Simulation summary

According to PET-MAD-S 1.6 (machine-learned potential), BiCuAg (I4/mmm, No. 139) (uniaxially strained by +1.2% along [100]) has an energy relative to the unstrained cell of 0.613 meV/atom and a uniaxial stress, positive in tension of 0.805 GPa. At the PBEsol level, NiSi (Pmmn) (+1.2% shear strain between [100] and [001]) shows a density of states within about 0.2 eV of the Fermi level of 0.278 states/eV per atom, a mean Fermi velocity of 5.911 10⁵ m/s, an energy relative to the unstrained cell of 0.605 meV/atom and a shear stress of 1.431 GPa. At the PBEsol level, Cu2ZnSnO4 (P-1) (P-1 order) shows a volume of 12.4 Å³/atom. According to HSE06, GaAlIn2S4 (P1, No. 1) (in the unit cell of In2AlGaSe4) has a calculated smallest direct gap of 1.868 eV and a median energy of the optical transitions of 4.563 eV. At the PBEsol level, TaV3Ir2Co4 (Cmmm) shows a volume of 12.3 Å³/atom. According to r2SCAN, CaGeSe2O8 (R-3m) has a volume of 13.6 Å³/atom. At the MACE-MPA-0 (machine-learned potential) level, Nb2Os (P-3m1) shows a bulk modulus of 305 GPa. At the r2SCAN level, Ti4HfN (C2/c, No. 15) shows a volume of 15.8 Å³/atom.